First-principles data

CoPdSi(21-31) (space group P-62m) was studied in DFT-r2SCAN, where its surface energy equals 1.71 J/m2.
Within r2SCAN+U, CdMn3O4 (space group P-43m) is found to have a shear modulus of 22 GPa and a Young's modulus of 62 GPa.